Computed values

Calculations on ordered V$_{2}$W$_{0.5}$Mo$_{0.5}$ (space group F-43m) with r2SCAN meta-GGA yield a stiffness coefficient c$_{11}$ of 366 GPa, a stiffness coefficient c$_{12}$ of 173 GPa and a stiffness coefficient c$_{44}$ of 88.0 GPa. With r2SCAN meta-GGA, we obtain for Hf$_{2}$Pt$_{9}$Ag (space group P4/mmm) a stiffness coefficient c$_{11}$ of 318 GPa, a stiffness coefficient c$_{12}$ of 193 GPa, a stiffness coefficient c$_{13}$ of 192 GPa, a stiffness coefficient c$_{33}$ of 316 GPa, a stiffness coefficient c$_{44}$ of 105 GPa and a stiffness coefficient c$_{66}$ of 111 GPa. Calculations on C$_{19}$H$_{14}$NP (space group P-1) with r2SCAN+rVV10 yield a stiffness coefficient c$_{44}$ of 4.4 GPa, a stiffness coefficient c$_{55}$ of 5.5 GPa, a stiffness coefficient c$_{66}$ of 3.6 GPa, a stiffness coefficient c$_{14}$ of 2.2 GPa, a stiffness coefficient c$_{15}$ of -1.5 GPa and a stiffness coefficient c$_{16}$ of -1.7 GPa. Calculations on Mg$_{2}$ScTaN$_{4}$ (space group P2/m) with r2SCAN meta-GGA yield a stiffness coefficient c$_{44}$ of 157 GPa, a stiffness coefficient c$_{55}$ of 121 GPa, a stiffness coefficient c$_{66}$ of 144 GPa, a stiffness coefficient c$_{15}$ of 28.3 GPa, a stiffness coefficient c$_{25}$ of -28.5 GPa and a stiffness coefficient c$_{35}$ of -31.5 GPa. With r2SCAN+rVV10, we obtain for Ca$_{3}$BN$_{2}$I$_{3}$ (space group R32) a stiffness coefficient c$_{11}$ of 50.2 GPa, a stiffness coefficient c$_{12}$ of 15.4 GPa, a stiffness coefficient c$_{13}$ of 15.3 GPa, a stiffness coefficient c$_{33}$ of 42.1 GPa, a stiffness coefficient c$_{44}$ of 12.8 GPa and a stiffness coefficient c$_{14}$ of -4.1 GPa. Calculations on LaPtP (space group P6$_{3}$/mmc) with r2SCAN meta-GGA yield a stiffness coefficient c$_{11}$ of 215 GPa, a stiffness coefficient c$_{12}$ of 111 GPa, a stiffness coefficient c$_{13}$ of 79.3 GPa, a stiffness coefficient c$_{33}$ of 157 GPa and a stiffness coefficient c$_{44}$ of 45.1 GPa. Calculations on L12 TiPt3 (space group Pm-3m) with r2SCAN meta-GGA yield a stiffness coefficient c$_{11}$ of 373 GPa, a stiffness coefficient c$_{12}$ of 202 GPa and a stiffness coefficient c$_{44}$ of 147 GPa. Calculations on Bi$_{3}$InO$_{6}$ (space group R-3) with r2SCAN meta-GGA yield a stiffness coefficient c$_{15}$ of -4.7 GPa. With r2SCAN+rVV10, we obtain for Ba$_{2}$GaGeAs (space group P2$_{1}$/m) a stiffness coefficient c$_{46}$ of -4.6 GPa. Calculations on WMo (space group P-1) with r2SCAN meta-GGA yield a stiffness coefficient c$_{45}$ of -16.6 GPa, a stiffness coefficient c$_{46}$ of -0.2 GPa and a stiffness coefficient c$_{56}$ of 0.1 GPa. Calculations on Ca$_{2}$PtSnO$_{6}$ (space group P2$_{1}$/c) with r2SCAN meta-GGA yield a stiffness coefficient c$_{11}$ of 253 GPa, a stiffness coefficient c$_{12}$ of 152 GPa, a stiffness coefficient c$_{13}$ of 106 GPa, a stiffness coefficient c$_{22}$ of 293 GPa, a stiffness coefficient c$_{23}$ of 109 GPa and a stiffness coefficient c$_{33}$ of 299 GPa. Calculations on Ba$_{3}$LaAu$_{4}$ (space group P4/mmm) with r2SCAN meta-GGA yield a stiffness coefficient c$_{11}$ of 68.0 GPa, a stiffness coefficient c$_{12}$ of 31.3 GPa, a stiffness coefficient c$_{13}$ of 28.4 GPa, a stiffness coefficient c$_{33}$ of 71.0 GPa, a stiffness coefficient c$_{44}$ of 13.3 GPa and a stiffness coefficient c$_{66}$ of 17.4 GPa. Calculations on Nb$_{2}$InB (space group P6$_{3}$/mmc) with r2SCAN meta-GGA yield a stiffness coefficient c$_{11}$ of 267 GPa, a stiffness coefficient c$_{12}$ of 103 GPa, a stiffness coefficient c$_{13}$ of 93.4 GPa, a stiffness coefficient c$_{33}$ of 261 GPa and a stiffness coefficient c$_{44}$ of 108 GPa. With r2SCAN+U+rVV10, we obtain for LiWCl6 (space group P1) a stiffness coefficient c$_{24}$ of -2.7 GPa, a stiffness coefficient c$_{25}$ of 0.9 GPa, a stiffness coefficient c$_{26}$ of -2.7 GPa, a stiffness coefficient c$_{34}$ of -2.4 GPa, a stiffness coefficient c$_{35}$ of -3.4 GPa and a stiffness coefficient c$_{36}$ of 0.5 GPa. Calculations on Ba$_{2}$Ag$_{3}$In (space group Cm) with r2SCAN meta-GGA yield a stiffness coefficient c$_{11}$ of 45.5 GPa, a stiffness coefficient c$_{12}$ of 26.4 GPa, a stiffness coefficient c$_{13}$ of 19.9 GPa, a stiffness coefficient c$_{22}$ of 61.9 GPa, a stiffness coefficient c$_{23}$ of 33.6 GPa and a stiffness coefficient c$_{33}$ of 50.8 GPa. With r2SCAN meta-GGA, we obtain for Mg4PtAg3 (space group P4/mmm) a stiffness coefficient c$_{11}$ of 147 GPa, a stiffness coefficient c$_{12}$ of 31.4 GPa, a stiffness coefficient c$_{13}$ of 71.7 GPa, a stiffness coefficient c$_{33}$ of 99.4 GPa, a stiffness coefficient c$_{44}$ of 58.4 GPa and a stiffness coefficient c$_{66}$ of 15.6 GPa.